Calculated properties

formula & space group & system & functional & work function [eV] \\
\hline
A15 Nb3Al & - & (110) surface plane, terminated by Nb over Nb and Nb & r2SCAN meta-GGA & 3.7 \\
La6SiP2Se3 & C2/m & (001) surface, ending in La over Se, La and Si & r2SCAN+rVV10 & 2.8 \\